Computed values

non-crystalline In–Ga–Zn oxide with [In]:[Ga]:[Zn] = 4:2:3, O atom (bonded to 1 In, 1 Ga and 1 Zn; 2.93 Å from the defect) at an O vacancy with one H 2.7 Å away (charge -1; as H on metal; the missing O was bonded to 1 In, 1 Ga and 1 Zn; the metals nearest to the vacant site are Zn at 1.8 Å, In at 1.8 Å, In at 2.8 Å, In at 2.9 Å and Ga at 3.1 Å) by DFT (r2SCAN) (remark: not checked against measurements; a learned potential made the glass; metals trap two of the electrons, and in HSE06 such forms are almost never as stable as charge +1; without the cell's charged background, about 0.2 eV higher per unit of positive charge; with the core hole its sign may differ) -> initial-state O 1s binding-energy shift (relative to its element's mean in the defect-free film) 0.04 eV, initial-state O 1s binding-energy shift (relative to the same atom without the defect) 0.17 eV
wurtzite AlN with Mg on 12.5% of the cation sites and Zr on 12.5% of the cation sites, with the dopants filling whole columns along c, stress-free, Al36Mg6Zr6N48 cell, uniform polarization reversal through the layered hexagonal structure by HSE06 on r2SCAN+rVV10 geometries (remark: not checked against measurements) -> switching barrier 149.6 meV per formula unit
beta-Ga2O3 (space group C2/m), Li on Ga's site next to interstitial Li, charge 0, spin 1/2, on the Ga site with 4 O at a mean 1.84 Å, about C1 symmetry, nucleus: Li with 3 O at 1.79 to 1.95 Å, 1 Li at 2.24 Å and 1 Ga at 2.49 Å, part of the defect, 3.14 Å from the atom with the most spin by hybrid DFT (HSE06) (remark: a lower, rearranged state exists) -> principal ⁷Li hyperfine value (smallest in size) -0.72 MHz, principal ⁷Li hyperfine value (middle in size) -0.90 MHz, principal ⁷Li hyperfine value (largest in size) 1.49 MHz
gaseous Te(SiH3)2, name: bis(silyl)tellurium by binary-encounter-Bethe (BEB) theory on G0W0 levels//ωB97X-D3(BJ) (remark: not checked against measurements) -> electron-impact ionization rate coefficient (Maxwellian electrons, kT = 2 eV) 8.5e-16 m³/s, electron-impact ionization rate coefficient (Maxwellian electrons, kT = 3 eV) 5.7e-15 m³/s, electron-impact ionization rate coefficient (Maxwellian electrons, kT = 5 eV) 3.1e-14 m³/s, electron-impact ionization rate coefficient (Maxwellian electrons, kT = 10 eV) 1.3e-13 m³/s
α-cristobalite SiO2(101) with 4.9 single silanols per nm², reaction Sn-O-H* + SiH(NMe2)3 → Sn-O-SiH(NMe2)2* + HNMe2 (next cycle's ligand exchange; following O-H* + SnCl4 → O-SnCl3* + HCl and then O-SnCl3* + H2O → O-SnCl2(OH)* + HCl and then O-SnCl2(OH)* + H2O → O-SnCl(OH)2* + HCl and then O-SnCl(OH)2* + H2O → O-Sn(OH)3* + HCl; the grafted Sn is bonded to one O and one OH of the surface), 1.63 nm² cell by transition-state theory on HSE06-D3(BJ)//r2SCAN+rVV10 (remark: r2SCAN+rVV10 missed its lab check on barriers; a lower path may exist; the barrier may be largely the molecule's release from another site; the starting surface has a lower form) -> log10 of the rate constant of crossing the barrier in s⁻¹ (from the adsorbed state, 100 °C) 5.8, log10 of the rate constant of crossing the barrier in s⁻¹ (from the adsorbed state, 200 °C) 7.3, log10 of the rate constant of crossing the barrier in s⁻¹ (from the adsorbed state, 300 °C) 8.3, log10 of the rate constant of crossing the barrier in s⁻¹ (from the adsorbed state, 400 °C) 9.0
HfO2:(Y,Mo) in the polar Pca2₁ phase, on 6.25% and 3.12% of cation sites respectively, fully relaxed, one Hf29Y2MoO64 special quasirandom structure (SQS), single-domain, x_1 along the long axis and x_3 along P, with P referenced to fluorite by DFT (LDA) (remark: not checked against measurements) -> elastic constant C44 92 GPa, elastic constant C55 96 GPa, elastic constant C66 136 GPa
In2O3 in the amorphous phase, O atom (bonded to 3 In; 3.79 Å from the defect) at an O vacancy (charge 0; the missing O was bonded to 4 In; nearest metals In at 1.7 Å, In at 2.2 Å, In at 2.3 Å, In at 2.6 Å and In at 3.8 Å) by LAK on r2SCAN geometries (remark: such values missed their lab check; a learned potential made the glass; it may ionize in a larger cell; includes a lasting rearrangement of the glass) -> quadrupole coupling C_Q of ¹⁷O 4.24 MHz
reaction SiH3CH3* → SiH2CH3* + H* on Si-terminated TaSi2(10-12) precovered with 3.9 N(CH3)2 per nm², 1.53 nm² of surface per periodic cell by harmonic transition-state theory on optB88-vdW//rev-vdW-DF2 (remark: the same calculation in rev-vdW-DF2 missed its lab check on clean surfaces' barriers; an adsorbed state may be short-lived; the surface itself rearranges; the layer rearranges into a higher form than its reference, and a lower one may exist; getting through the layer probably has a higher barrier) -> log10 of the forward rate constant in s⁻¹ (200 °C) 8.7, log10 of the forward rate constant in s⁻¹ (300 °C) 9.1, log10 of the forward rate constant in s⁻¹ (400 °C) 9.3
Nb(CH3)3Cl2 + SiF2 → Nb(SiF2CH3)(CH3)2Cl2 (insertion, gas phase) by PW6B95-D3(BJ)//ωB97X-D3(BJ) (remark: the same calculation in ωB97M-V missed its lab check on activation energies) -> activation enthalpy at 298 K (from separated reactants, singlet path) -10.6 kJ/mol
rhenium (space group P6_3/mmc, #194), freestanding 0.67 nm (0001) film, conduction along [1-100] at 300 K, 3 atomic planes thick by PBEsol on rescaled r2SCAN geometries (remark: not checked against measurements) -> ballistic conductance per width (Fermi level shifted by -0.2 eV) 14.4 G₀/nm, ballistic conductance per width (Fermi level shifted by -0.1 eV) 15.4 G₀/nm, ballistic conductance per width (Fermi level shifted by +0.1 eV) 14.7 G₀/nm, ballistic conductance per width (Fermi level shifted by +0.2 eV) 13.4 G₀/nm
ferroelectric LiTaO3 (space group R3c), Pt on Li's site by DD-RSH-CAM (remark: a charge may not be stable) -> zero phonon line (hole capture at charge +2) 3.90 eV, relaxation energy (hole capture at charge +2) 1.92 eV, mean phonon energy (hole capture at charge +2) 56 meV, lower bound on the Huang Rhys factor (hole capture at charge +2) 34.2, classical barrier to nonradiative capture (hole capture at charge +2) 0.51 eV, emission peak if radiative (hole capture at charge +2) 1.97 eV
GaAlAs2:Zn (P-4m2, 12.5% of Al sites, [Zn] = 1.4×10²¹ cm⁻³), ordered alloy phase, periodic dopants in the neutral charge state, undoped r2SCAN lattice vectors, spin-orbit effects omitted by LAK on r2SCAN geometries (remark: the same calculation in HSE06 missed its lab check) -> rise of the absorption edge 0.185 eV, optical effective mass of the holes 0.522 m_e, unscreened plasma energy 1.90 eV
HfO2 (space group Pca21), Zr on Hf's site, charge -1, spin 1/2, about C1 symmetry, nucleus: Hf with 7 O at 2.05 to 2.23 Å, 3.39 Å from the atom with the most spin by r2SCAN on HSE06 geometries (remark: the electron may be partly the host's own) -> net spin on the atom (in its Voronoi cell) 0.034 electrons
hexagonal La2O3 (space group P-3m1), vacancy of O next to a vacancy of O, charge +1, spin 1/2, on the O site with 6 La at a mean 2.73 Å and the O site with 4 La at a mean 2.39 Å, about Cs symmetry, nucleus: La with 6 O at 2.33 to 2.74 Å, 6.94 Å from the atom with the most spin by r2SCAN on HSE06 geometries -> net spin on the atom (in its Voronoi cell) 0.109 electrons
amorphous gallium zinc oxide with an atomic Ga:Zn ratio of 5:1, O atom (bonded to 3 Ga at 1.82 to 2.12 Å), quenched structure 5, no defects by DFT (r2SCAN) (remark: such values missed their lab check; a learned potential made the glass) -> quadrupole coupling C_Q of ¹⁷O 5.29 MHz, field-gradient asymmetry η 0.26
clean α-Al2O3(1-102) surface, etch step SF4(g) → F (on 1 Al) + SF3 (on 1 O) (SF4 breaking its S-F bond), computational cell spanning 1.22 nm² in the surface plane by r2SCAN+rVV10 (remark: not checked against measurements) -> reaction energy (from the separated reactants to the product) -1.89 eV